Computed values

| compound | space group | system | method | remark | result |
|---|---|---|---|---|---|
| beta-gallia | - | Au$_{Ga}$, charge +1, spin 1/2, on the Ga site with 6 O at a mean 2.00 Å, about C1 symmetry, nucleus: Ga with 6 O at 1.91 to 2.15 Å, 3.13 Å from the atom with the most spin | r2SCAN on HSE06 geometries | the isotropic part lacks core polarization; in a test radical the isotropic part was over 25% off the all-electron value | Fermi contact term for ⁶⁹Ga -36.9 MHz; anisotropic part (A∥ − a$_{iso}$)/2 of the ⁶⁹Ga hyperfine interaction 0.83 MHz |
| (001) face of silicon (2×1 structure, rest of the surface covered with H) | - | band of the umbrella of GeH3 bonded to Ge (one mode per cell) at the reacting site after the step Ge2H6(g) → Ge2H5* + H* (at the two atoms of one dimer (bare Si and bare Ge)), 2.4 nm² supercell | r2SCAN+rVV10 | not checked against measurements; the product may have lower forms | IR band intensity per simulation cell (electric field along the surface normal) 2.2 km/mol |
| clean (110) surface of molybdenum | - | C atom (bonded to H and 2 C, and to 2 Mo of the surface; one of 3 alike) of intact adsorbed HfCp(NMe2)3, areal coverage of 0.89 per square nanometer | RPBE ΔSCF on r2SCAN+rVV10 geometries | its lab check passed, but had no case like this; partly dissociated, with a bond stretched by over 18% | C 1s binding energy (referenced to the Fermi level, calibrated to one measured line) 284.16 eV |
| a-In–Ga–Zn–O with cation ratio In:Ga:Zn = 1:2:1 | - | O atom (neighbours Ga at 1.87 Å (which has 5 O), Zn at 1.91 Å (5 O), In at 2.15 Å (4 O); 2.62 Å from the defect) at an O vacancy holding one H (charge 0; as H on metal; the missing O was bonded to 2 In and 1 Ga; nearest metals Ga at 2.0 Å, In at 2.1 Å, In at 2.2 Å, In at 3.2 Å and Zn at 3.3 Å) | HSE06 on r2SCAN geometries | a learned potential made the glass; it may ionize in a larger cell; this form is never the stable one in HSE06 | s-like net spin within the atom's PAW radius 0.003 electrons; spin-up minus spin-down p occupancy of the atom's PAW sphere 0.024 electrons |
| α-quartz silicon dioxide | - | H$_{i}$-S$_{O}$, total magnetization (μB): 1 for q = +2, 0 for q = +1, metastable minimum for q = +1 | HISS | the same atoms are lower as another defect; the pair isn't bound at some charges; such values missed their lab check | Franck–Condon shift d$_{FC}$ in charge state +2, from the geometry of charge state +1 1.22 eV; Huang–Rhys factor S for relaxation in charge state +2 from the geometry of charge state +1 33; ħω_eff, charge state q = +2, along the +2/+1 configuration coordinate 30 meV; Franck–Condon shift d$_{FC}$ in charge state +1, from the geometry of charge state +2 1.27 eV; Huang–Rhys factor S for relaxation in charge state +1 from the geometry of charge state +2 33; ħω_eff, charge state q = +1, along the +2/+1 configuration coordinate 31 meV |
| disilicon dinitride oxide (Si$_{2}$N$_{2}$O) | Cmc2$_{1}$ | Cr$_{Si}$, charge state 0, total spin 1, approximate point group C1 | PBEsol on HSE06 geometries | - | summed spin population Σρ(Cr) 1.78 electrons; summed spin population Σρ(N) 0.11 electrons; summed spin population Σρ(O) 0.04 electrons; summed spin population Σρ(Si) 0.07 electrons |
| ZrO$_{2}$(-111) (monoclinic, hydroxylated, 4.5 bridging OH/nm²) | - | band of the rock of CH3 bonded to Si (mixed with the antisymmetric Si-C stretch of CH3 bonded to Si; the lower in wavenumber of 2 such; 2 modes per cell) at the reacting site after the step O-H* + SiMe3(NMe2) → O-SiMe3* + HNMe2, 1.3 nm² supercell | PBEsol | such values missed their lab check in r2SCAN+rVV10; the product may have lower forms | intensity-weighted band centre (harmonic) 732 cm^-1 |
| clean (111) surface of copper | - | C atom (bonded to 2 H, N and C; one of 4 alike) of intact adsorbed Hf(NEtMe)4, areal coverage of 0.67 per square nanometer | PBEsol ΔSCF on r2SCAN+rVV10 geometries | not checked against measurements | core-level C 1s binding-energy shift (relative to C bonded to 2 H, N and C in gaseous Hf(NEtMe)4, after adding the adsorbate-free surface's work function) -0.39 eV |
| zircon-type hafnium orthosilicate | - | Mn$_{Hf}$, defect charge 0, electron spin 3/2, point symmetry close to C_2v | r2SCAN on HSE06 geometries | - | summed spin population Σρ(Hf) 0.01 electrons; summed spin population Σρ(Mn) 2.97 electrons; summed spin population Σρ(O) 0.01 electrons; summed spin population Σρ(Si) 0.02 electrons |
| the reaction CH3CH2I* → CH2CH2I* + H* on Rh(111) precovered with 1.9 (Cp) per nm² | - | 1.57 nm² cell | r2SCAN+rVV10//rev-vdW-DF2 | the same calculation in rev-vdW-DF2 missed its lab check on clean surfaces' barriers; any barrier to entering the layer is left out; only an estimate, as no saddle converged; the slab's lower magnetic state isn't used; further bonds break past the saddle | apparent activation barrier, referenced to the gas-phase reactant -0.63 eV |
| rutile SnO2 | P42/mnm | Ta on Sn's site next to a vacancy of Sn, charge -2, spin 1/2, about C1 symmetry, nucleus: Ta with 6 O at 1.82 to 2.15 Å, part of the defect, 5.03 Å from the atom with the most spin | DD-PBE0 on HSE06 geometries | - | Voronoi atomic spin population ρ 0.000 electrons |
| the reaction cyclo[CH2CH2CH2CH2CH2]* → cyclo[CH2CH2CH2CH2CH]* + H* on Co/Si-terminated CoSi2(110) | - | - | harmonic transition-state theory on r2SCAN+rVV10//rev-vdW-DF2 | the same calculation in rev-vdW-DF2 missed its lab check on barriers | log10 of the forward rate coefficient in s⁻¹ at 200 °C 2.2; log10 of the forward rate coefficient in s⁻¹ at 300 °C 3.9; log10 of the forward rate coefficient in s⁻¹ at 400 °C 5.2; 300 °C reverse rate constant per site at unit coverages, log10(k/s⁻¹) 4.3; base-10 logarithm of the reactive sticking coefficient at 300 °C -6.9 |
| In-Zn-O in the amorphous phase (In:Zn at. ratio 5:1) | - | Zn atom (bonded to 5 O; to 4 O without the defect; 3.47 Å from the defect) at interstitial H (charge -1; as a hydroxyl; nearest metals In at 2.6 Å, In at 2.7 Å, In at 2.7 Å, In at 3.0 Å and In at 3.1 Å) | r2SCAN | such values missed their lab check; a learned potential made the glass; it may ionize in a larger cell; metals trap two of the electrons, and in HSE06 such forms are almost never as stable as charge +1; includes a lasting rearrangement of the glass | zinc-67 quadrupolar coupling C_Q 24.1 MHz; quadrupolar asymmetry 0.88 |
| amorphous InGaZnO$_{4}$ with 6.9 OH/nm² | - | band of the O-H stretch of hydrogen-bonded OH bonded to two Zn (one mode per cell) at the reacting site after the step O-SiH3* + H2O → O-SiH2(OH)* + H2 (earlier: SiH3(NiPr2) binds at O-H and loses NiPr2 as HNiPr2), 1.2 nm² supercell | r2SCAN+rVV10 | one small patch, and a learned potential made the glass; the product may have lower forms | d$_{avg}$ of the bonds involved in the stretching mode 0.970 Å; Cartesian spring constant between the bonded atoms along the internuclear axis 45.9 eV/Å²; H-bond length d(H···O) 2.05 Å |
| bare (110) face of InP | - | reaction SiH4(g) → SiH3* + H* (dissociative adsorption; SiH3 goes to the P atom and H to the In atom) at two top atoms that face each other across a trough (bare In and bare P), 1.47 nm² surface cell | r2SCAN+rVV10 | charges from the smooth valence density | Bader partial charge q of the In reaction center in the transition state 0.94 e; Bader partial charge q of the P reaction center in the transition state -1.10 e; Bader partial charge q of the Si reaction center in the transition state 2.43 e; Bader partial charge q of the H reaction center in the transition state -0.43 e |
| a-In–Ga–Zn–O with cation ratio In:Ga:Zn = 1:3:6 | - | Ga atom (bonded to 4 O; 3.81 Å from the defect) at an O vacancy (charge +2; the missing O was bonded to 1 Ga and 3 Zn; nearest metals Zn at 2.0 Å, Zn at 2.0 Å, Ga at 2.2 Å, Zn at 2.8 Å and Ga at 3.0 Å) | HSE06 on r2SCAN geometries | such values missed their lab check; a learned potential made the glass; includes a lasting rearrangement of the glass | ⁷¹Ga quadrupole coupling C_Q (eQV_zz/h) 20.0 MHz |
| ligand detachment from adsorbed Ir(cyclo[CCHCHCHCH])(cod) to form Ir(cod)* and cyclo[CCHCHCHCH]* on Ir(211) | - | cod: 1,5-cyclooctadiene | harmonic transition-state theory on rev-vdW-DF2 | this method missed its lab check on barriers; an adsorbate's ring lies on the surface, and has nearly left its metal; no saddle, and the path may rise further | log10 of the forward rate coefficient in s⁻¹ at 200 °C 7.0; log10 of the forward rate coefficient in s⁻¹ at 300 °C 8.0; log10 of the forward rate coefficient in s⁻¹ at 400 °C 8.7 |
| α-aluminium oxide | R-3c | Y$_{Al}$-Ca$_{Al}$, charge 0, spin 1/2, about C1 symmetry, nucleus: Al with 6 O at 1.85 to 1.98 Å, 1.87 Å from the atom with the most spin | HSE06 | the isotropic part lacks core polarization | ²⁷Al Fermi contact coupling A$_{iso}$ -16.0 MHz; ²⁷Al anisotropic hyperfine constant b (A∥ = a + 2b) 0.83 MHz |
| reaction SiCl$_{4}$* → SiCl$_{3}$* + Cl* on Ni-terminated δ-Ni$_{2}$Si(100) (axes b < a < c) precovered with 3.8 SiCl per nm² | - | 1.05 nm² surface supercell | rev-vdW-DF2 | this method missed its lab check on clean surfaces' barriers; the saddle is mainly another motion than the bond's breaking | transition-state energy relative to the adsorbed reactant 0.50 eV; activation energy of the reverse reaction from the separately adsorbed products 1.52 eV |
| NbSi2 | P6222 | free-standing 0.97 nm diameter [10-10] nanowire, 42 atoms per repeat, as Nb14Si28, 300 K, current along the wire | PBEsol on rescaled r2SCAN geometries | not checked against measurements | ballistic-limit conductance (chemical potential shift Δμ = -0.2 eV) 2.75 G₀; ballistic-limit conductance (chemical potential shift Δμ = -0.1 eV) 2.57 G₀; ballistic-limit conductance (chemical potential shift Δμ = +0.1 eV) 2.70 G₀; ballistic-limit conductance (chemical potential shift Δμ = +0.2 eV) 2.90 G₀ |
| Pca2₁ ZrO$_{2}$ with 6.25% Pr on cation sites, compensated by vacancies on 1.56% of O sites | - | zero external stress, single Zr$_{30}$Pr$_{2}$O$_{63}$ SQS cell, concerted ferroelectric switching by O migration across the cation layers via Pbcm | LDA | not checked against measurements | ΔE$_{sw}$ (switching barrier) 125.0 meV per formula unit; energy difference between the reversed and initial states at fixed dopant positions 3.8 meV per formula unit; switched charge density along c divided by two (P$_{s}$) 65.8 μC/cm2 |
| gaseous YCp2(SH)⁻ | - | doublet, anion of: bis(cyclopentadienyl)(sulfanyl)yttrium | ωB97X-D3(BJ) | - | Y Hirshfeld charge 0.24 e; least positive Hirshfeld charge on one cyclopentadienyl ligand -0.43 e; most positive Hirshfeld charge on one cyclopentadienyl ligand -0.41 e; Hirshfeld charge q(SH) -0.40 e; Hirshfeld atomic spin population of yttrium 0.69; lowest Hirshfeld spin population on one cyclopentadienyl ligand 0.14 |
| bare Ge(100), with buckled dimers (p(2×2)) | - | S atom (bonded to 2 H, and to Ge of the surface) of intact adsorbed H2S, coverage 0.78 per nm² | r2SCAN ΔSCF on r2SCAN+rVV10 geometries | not checked against measurements; less sure, as electrons probably drifted into a level that the hole pulls down | S 2p3/2 binding energy shift relative to S bonded to 2 H in gas-phase H$_{2}$S -0.96 eV; final-state term of ΔBE(S 2p3/2) vs. gas-phase H$_{2}$S (reference S bonded to 2 H) -3.20 eV |
| orthorhombic tritantalum pentanitride | - | Re$_{Ta}$, 8f Wyckoff site, 6 N neighbours, mean distance 2.09 Å | G0W0@r2SCAN + r2SCAN relaxation energies | spin-orbit coupling matters here, and is left out; less sure for a partly filled d or f shell; not converged with the cell's size; not checked against measurements | (+2/+1) CTL above the VBM 1.25 eV |